First-principles data

compound, space group, functional, computed band gap [eV], experimental value
As2Se2Te, #12, an optimally tuned hybrid with spin-orbit coupling, 1.0, As2Se2Te (amorphous): optical gap = 1.01 eV (optical absorption edge)
SrAs2O6, P-31m, HSE06, 5.6, -
Y6C2N, C2/m, r2SCAN+rVV10, 0.0, -
In18Mo2NiO36, #1, HSE06, 1.9, -
Ag2GaAlSe4, I-4, HSE06, 1.9, -
Mg2CdO3, P-3m1, an optimally tuned hybrid with spin-orbit coupling, 4.8, -
tricadmium silicate, #129, HSE06, 2.5, -
GaNV3, #63, HSE06, 0.0, -